| Crystal | Space group | System | Functional | Remark | Result |
|---|---|---|---|---|---|
| Cl⁻ formation from gaseous SiHFCl<sub>2</sub> by electron-induced ion-pair dissociation, leaving SiHFCl⁺ | - | - | B2GP-PLYP-D3(BJ)//ωB97X-D3(BJ) | not checked against measurements | reaction threshold energy from thermochemistry at 0 K 9.29 eV |
| β-Si<sub>3</sub>N<sub>4</sub> | P6<sub>3</sub>/m | silicon vacancy adjacent to an oxygen interstitial, charge -3, spin 1/2, about Cs symmetry, nucleus: Si with 4 N at 1.62 to 1.79 Å, 4.82 Å from the atom with the most spin | HSE | the isotropic part lacks core polarization | Si-29 contact hyperfine constant -2.37 MHz; b(²⁹Si) (A∥ = a + 2b) -0.28 MHz |
| orthorhombic TiSi<sub>2</sub> | Fddd | mode I cleavage on (111), C54 structure, axes b < a < c | r²SCAN | this method missed its lab check; leaves out plastic flow and lattice trapping | Griffith fracture toughness K_Ic (min. over crack front orientations) 0.98 MPa m^0.5; mode I critical stress intensity factor from the Griffith criterion, maximized over crack-front directions 0.99 MPa m^0.5 |
| the Σ7 (312) twin boundary in B20 CoSi | - | - | r²SCAN | not checked against measurements; r2SCAN probably overstates its magnetism | work of separation per unit area 3.53 J/m² |
| O site occupied by F in a stack of amorphous Al<sub>2</sub>O<sub>3</sub> between two W(110) contacts with an extra 6.2 O per nm² | - | 1.8 Å from the electrode's outer plane at interface 1, at a site bonded to 1 Al + 3 W, 8.8×10¹³ per cm² | LAK | one site in one model; the defect moves or rebonds away from this site; not checked against measurements | E^f at E<sub>F</sub> of the metal electrode, vs. F<sub>2</sub> and O<sub>2</sub> molecules 0.26 eV |
| sodium interstitial in amorphous AlN | - | charge +1, mean over cells' lowest sites | r²SCAN | a learned potential made the glass | Bader effective charge of Na, positive for electron loss 0.83 e; total spin magnetic moment 0 μB |
| amorphous Al<sub>2</sub>O<sub>3</sub> surface with an OH density of 7.2 nm⁻² | - | reaction O-H* + HfCp(OMe)3 → O-Hf(C5H5)(OMe)2* + MeOH (HfCp(OMe)3 = (cyclopentadienyl)trimethoxohafnium), 1.11 nm² cell, gas at 10 Pa | transition-state theory on ωB97M-V//r2SCAN+rVV10 | r2SCAN+rVV10 missed its lab check on sticking probabilities; a lower path may exist; one patch of a glass that a learned potential made; the slab has a lower form | log10 of the site-normalized net reaction rate in s⁻¹ at 150 °C, with competing channels neglected 4.1; log10 of the site-normalized net reaction rate in s⁻¹ at 250 °C, with competing channels neglected 4.1; log10 of the site-normalized net reaction rate in s⁻¹ at 350 °C, with competing channels neglected 4.1; log10 of the site-normalized net reaction rate in s⁻¹ at 450 °C, with competing channels neglected 4.0 |
| cleavage of the TiI2–O bond in gas-phase TiOI2 | - | - | B2GP-PLYP-D3(BJ)//ωB97X-D3(BJ) | not checked against measurements | energy required to break the bond at T = 0 K 6.86 eV |
| monoclinic ordered In<sub>0.125</sub>Al<sub>0.875</sub>N | Cm | aluminum-site carbon, an ordered alloy, on the 4b site with 4 N neighbours at a mean 1.89 Å | DD-RSH-CAM | this method missed its lab check on levels | 0–0 transition energy for hole capture starting from charge state 0 3.95 eV; reorganization energy for hole capture by the q = 0 defect 0.83 eV; mean phonon energy of the q → q + 1 hole-capture transition with q = 0 100 meV; HR factor S, lower limit (h⁺ capture, charge state 0) 8.3; classical barrier for nonradiative hole capture in charge state 0 2.94 eV; peak emission energy E<sub>em</sub> for hole capture at charge 0 (if radiative) 3.12 eV |
| dissociation of adsorbed CCN into adsorbed C2 and N on the Al/Co-terminated CoAl(110) surface | - | - | rev-vdW-DF2 | this method missed its lab check | activation energy (E<sub>a</sub>) relative to the adsorbed reactant state 1.42 eV |
| monoclinic ZnGaInO<sub>4</sub> | P2/m | gallium-site manganese, Ga and Zn ordered in rows, charge 0, spin 2, about Cs symmetry, nucleus: O with 1 Ga at 1.87 Å, 1 Mn at 1.97 Å and 1 Zn at 1.98 Å, 1.97 Å from the atom with the most spin, mean of 2 alike | DD-PBE0 on HSE06 geometries | - | ¹⁷O hyperfine coupling (A<sub>xx</sub> + A<sub>yy</sub> + A<sub>zz</sub>)/3 -7.17 MHz; ¹⁷O anisotropic HFCC A<sub>aniso</sub> (A∥ = A<sub>iso</sub> + 2A_aniso) -0.48 MHz; electric quadrupole interaction constant eQV_zz/h of O-17 4.23 MHz; site spin magnetisation (Voronoi-cell integration) 0.059 electrons |
| hydroxylated monoclinic ZrO<sub>2</sub> (-111) surface with a bridging OH density of 4.5 nm⁻² | - | reaction O-H* + Ru(PhEt)(Et-chd) → O-Ru(PhEt)(Et-chd·H)* (Ru(PhEt)(Et-chd) = (1-ethyl-1,4-cyclohexadiene)(ethylbenzene)ruthenium), 1.33 nm² cell, gas at 10 Pa | transition-state theory on ωB97M-V//r2SCAN+rVV10 | r2SCAN+rVV10 missed its lab check on sticking probabilities; a lower path may exist; with estimated vibrations | common logarithm of the forward reaction rate coefficient (per second, from the adsorbed state) at 250 °C -1.8 |
| gas-phase reaction TaH3Cp2 → TaHCp2 + H2 | - | - | optB88-vdW//PBE0-D3(BJ) | not checked against measurements | reaction enthalpy at 298 K 128.7 kJ mol⁻¹ |
| one Ta atom on free-standing single-layer 1H-MoS<sub>2</sub> with 3 vacant S columns around one ring | - | - | rev-vdW-DF2 on r2SCAN+rVV10 geometries | the same calculation in r2SCAN+rVV10 missed its lab check | maximum binding energy over all sites, relative to the free atom (positive = bound) 8.27 eV; energy at the top of the pass-through barrier, relative to the atom far from the sheet -6.16 eV; energy of the lowest-energy site referenced to the adatom on the pristine sheet -5.11 eV; ΔE<sub>TS</sub> for passing through the sheet (ref. adatom on pristine sheet) -2.99 eV |
| In-Ga-Zn oxide (amorphous, 2:1:1 metal atomic ratio) | - | O atom (bonded to 1 In, 1 Ga and 1 Zn; 2.71 Å from the defect) at an O vacancy holding two H (charge 0; as two H on metals; the missing O was bonded to 3 In and 1 Zn; nearest metals In at 2.0 Å, In at 2.2 Å, In at 2.3 Å, Zn at 3.1 Å and Ga at 3.6 Å) | r²SCAN | not checked against measurements; a learned potential made the glass; with the core hole its sign may differ | O 1s BE shift (initial state only) vs. mean O BE of the defect-free film 0.04 eV; defect-induced initial-state shift in the O 1s binding energy of the same atom 0.42 eV |
| fcc Ir(111) / Pd3Si-terminated Fe2P-type Pd2Si(0001) junction | - | listed from the bottom up, matched at 16:3 surface cells, strained by up to 1.5%, each crystal's close-packed rows turned from the last one's by 21° | LAK + Landauer transport | the same calculation in r2SCAN missed its lab check on sharp joins of pure metals; an idealized interface | RA 2.54 fΩ m²; mean electron reflection probability for incidence from the lower Ir 85.6 %; R̄ (incident from the upper Pd<sub>2</sub>Si) 46.8 %; Landauer G/A 0.2604 ×10¹⁵ S/m² |
| rutile-structured TiO<sub>2</sub> with Ti-site Ge substitution (1 in 8 f.u.) | - | (110) film clamped to the lattice of SnO2, space group P1 | r2SCAN+rVV10 | not checked against measurements; for one orientation of the dopants | avg. bond distance for Ti 1.938 angstrom; minimum first-shell bond length R<sub>min</sub> of Ti 1.755 angstrom; effective coordination number (ECoN) of Ti 4.8; largest deviation of Ti from its ideal lattice site 0.37 angstrom; avg. bond distance for Ge 1.954 angstrom; minimum first-shell bond length R<sub>min</sub> of Ge 1.919 angstrom |
| Cu segregated to the Σ17 (530)[001] symmetrical tilt grain boundary in body-centered cubic Mo | - | substituting for Mo, 1.15 solute atoms per nm² | PBEsol + Landauer transport | the same calculation in r2SCAN missed its lab check on pure metals' clean boundaries; may not be converged | solute-induced increase in specific grain boundary resistance -0.055 fΩ m²; RA 0.756 fΩ m²; mean electron reflection probability 48.3 %; Landauer G/A 0.6389 ×10¹⁵ S/m² |
| dissociation of adsorbed CHCNH<sub>2</sub> into adsorbed CCNH<sub>2</sub> and H on the Ni/Si-terminated NiSi(111) surface | - | - | rev-vdW-DF2 | this method missed its lab check | activation energy (E<sub>a</sub>) relative to the adsorbed reactant state 1.80 eV; E<sub>TS</sub> − E(gas-phase reactant) -1.41 eV |
| tetragonal Ni<sub>4</sub>ScAs<sub>2</sub> | P4<sub>2</sub>/mnm | r2SCAN structure | HSE | - | ρ₀λ product along a (constant mean free path approximation) 20.0 ×10⁻¹⁶ Ω m²; c-axis ρ₀λ figure of merit in the constant-mean-free-path approximation 10.3 ×10⁻¹⁶ Ω m²; ratio λ/⟨σ⟩ of mean free path to direction-averaged conductivity (constant λ) 15.2 ×10⁻¹⁶ Ω m² |
| reaction MoH2Cp2* → MoH2(Cp)* + (Cp)* on Si-terminated hexagonal MoSi2(10-11) | - | - | rev-vdW-DF2 | this method puts whole depositions too far uphill | surface reaction energy ΔE, each adsorbate in its own cell -1.62 eV |
| gas-phase ion-pair formation e⁻ + BMe(NMe2)2 → B(NMe2)2⁺ + CH3⁻ + e⁻ | - | - | ωB97M-V//ωB97X-D3(BJ) | not checked against measurements | reaction threshold energy from thermochemistry at 0 K 9.13 eV |
| second transition state in the aqueous cleavage of the Ga-O bond of Ga(OH)2(H2O)-OZn(OH)(H2O)2 (a cluster model of an oxide of In, Ga, Zn or Sn, such as IGZO or ITO) by H2O2 (keeping its O-O bond) | - | 3 further explicit waters, etchant at 1 mol/L, a path on which the metal first binds the new group; at this point: Ga-O breaks | ωB97M-V/SMD//B3LYP-D4 | - | WBI(Ga–O_leaving) 0.14; IAO charge on the central Ga atom 1.30 e; IAO charge q(O) of the leaving atom -1.11 e |
| gas-phase DEA channel Ag(OH) + e⁻ → Ag⁻ + OH | - | - | ωB97M-V//ωB97X-D3(BJ) | not checked against measurements | reaction threshold energy from thermochemistry at 0 K 1.36 eV |
| splitting of surface-bound Si<sub>2</sub>H<sub>6</sub> into 2 surface-bound SiH<sub>3</sub> fragments on iridium(111) with a pre-existing silicon coverage of 7.8 atoms per nm² | - | 1.03 nm² cell | RPBE//rev-vdW-DF2 | the reactant is unbound in this method, so this means little | activation energy (E<sub>a</sub>) relative to the adsorbed reactant state 0.89 eV |
| gas-phase reaction InH2(OSiMe3) → InH + SiMe3(OH) | - | - | PBE0-D3(BJ) | not checked against measurements | reaction enthalpy at 298 K 54.6 kJ mol⁻¹; reaction entropy at a temperature of 298 K and a pressure of 1 bar 137 J/(mol K) |
| thermal ALD of RhAl on Al/Rh-terminated RhAl(110) from RhCp(CO)2, then AlCl3, then H2 | - | doses: 10 Pa for 2 s then 100 Pa for 10 s then 100 Pa for 10 s, with 5 s purges | a mean-field microkinetic model on rev-vdW-DF2 (worse than guessing on published processes) | this model missed its lab check; the model has no sink for the precursor's carbon, so any that stays limits growth; self-limited growth, off the film's composition | net growth per cycle of aluminum at a deposition temperature of 200 °C 0.72 atoms/nm²; net growth per cycle of rhodium at a deposition temperature of 200 °C 4.0 atoms/nm²; net growth per cycle of aluminum at a deposition temperature of 300 °C 1.5 atoms/nm²; net growth per cycle of rhodium at a deposition temperature of 300 °C 4.0 atoms/nm²; net growth per cycle of aluminum at a deposition temperature of 400 °C 1.6 atoms/nm²; net growth per cycle of rhodium at a deposition temperature of 400 °C 4.0 atoms/nm² |
| clean ruthenium (0001) surface | - | reaction Ru(tmm)(CO)3 → Ru(tmm)(CO)2* + CO* (Ru(tmm)(CO)3 = tricarbonyl(trimethylenemethane)ruthenium) at a full inhibitor layer of ethanethiol (bound by EtSH → C2H5S* + ½ H2; 6.3 per nm²), less one molecule per cell,, 1.57 nm² cell, gas at 10 Pa | transition-state theory on rev-vdW-DF2//r2SCAN+rVV10 | not checked against measurements; a spectator ligand has slipped on or left its metal; from a constrained structure, not a true saddle; the inhibitors move aside, over an unknown barrier; the product can fall back, so it assumes a further step that takes 1 s; the top may be a constrained point on the way into the layer; with estimated vibrations | log10 of the site-normalized net reaction rate in s⁻¹ at 150 °C, with competing channels neglected -21.9; log10 of the site-normalized net reaction rate in s⁻¹ at 250 °C, with competing channels neglected -18.4; log10 of the site-normalized net reaction rate in s⁻¹ at 350 °C, with competing channels neglected -17.6 |
| In-Ga-Zn oxide (amorphous, 5:1:6 metal atomic ratio) | - | O atom (bonded to 3 In and 1 Zn; 2.72 Å from the defect) at an O vacancy holding two H (charge 0; as two H on metals; the missing O was bonded to 1 In and 3 Zn; nearest metals Zn at 1.9 Å, Zn at 1.9 Å, In at 2.1 Å, Zn at 2.2 Å and In at 3.6 Å) | HSE06 on r2SCAN geometries | such values missed their lab check; a learned potential made the glass | ¹⁷O quadrupolar coupling constant C_Q -1.56 MHz |
| tetragonal (P42/nmc) Hf0.5Zr0.5O2 with Y on 6.25% of the cation sites, compensating vacancies on 1.56% of the O sites and uncompensated vacancies on 3.12% of the O sites | - | stress-free, one quasi-random Hf15Zr15Y2O61 cell | LDA | not checked against measurements | mean optical dielectric constant 5.81 |
| F⁻-mediated splitting of Si(OH)<sub>2</sub>F-OSiH<sub>3</sub> (SiO<sub>2</sub> model cluster) at its Si–O bond under aqueous conditions | - | 3 further explicit waters, etchant at 1 mol/L, associative path | ωB97M-V/SMD//B3LYP-D4 | this method missed its lab check | relative Gibbs energy of the pre-reactive complex (25 °C, separated reactants as zero) 10.7 kJ mol⁻¹; ΔG<sub>TS1</sub> relative to the sum of the isolated reactants (Si–F bond making, T = 25 °C) 21.2 kJ mol⁻¹; ΔG(INT) vs. separated reactants (adduct, 25 °C) -0.9 kJ mol⁻¹; ΔG(isolated reactants → transition state 2) for cleavage of the Si–O bond at 25 °C 61.1 kJ mol⁻¹; relative Gibbs energy of the post-reaction complex (25 °C, separated reactants as zero) 9.2 kJ mol⁻¹ |
| single Ir adatom on α-cristobalite SiO2(101) with 4.9 Si-H per nm² | - | including any reaction with the surface | GGA-PBEsol | the same calculation in r2SCAN+rVV10 missed its lab check; may include a change of the surface itself; it reacts with the surface, and a lower structure may well be missing | binding energy relative to the free atom (positive = bound) 4.14 eV |